Simulation summary

Crystal	Space group	Method	Remark	Energy of mixing from CoNiInSb and CoNiSnSb in the Pmma structure [meV/atom]
Co2Ni2InSnSb2	Pmm2	AM05	doubtful: it includes the strain energy of another functional's geometry	-5.484